DFT results

a shorted capacitor of polar (Pca21) HfO2 (001) between LaO-ended LaNiO3(001) electrodes, 8 cation planes thick, cubic perovskite LaNiO3 strained to fit the film, abrupt single-domain model, polarization counted from cubic fluorite by LDA on r2SCAN+rVV10 geometries (remark: the same calculation in HSE06 missed its lab check; the electrode is strained by up to 6.6%; an electrode reconstructed) => conduction-band offset from the electrode Fermi level (P away from the interface) 2.97 eV, electron Schottky barrier height with polarization pointing toward the interface 2.63 eV, p-type SBH (polarization away from the interface) 1.29 eV, Φp (P pointing toward the interface) 1.63 eV
gas-phase abstraction Cu(P(CH3)3)Cp + H → Cu(P(CH2)(CH3)2)Cp + H2 by ωB97X-D3(BJ) => Δ‡S at 298 K and 1 bar (doublet PES, referenced to separated reactants) -90.1 J/(mol K), ZPE(TS) − ΣZPE(isolated reactants) for the doublet path -6.1 kJ/mol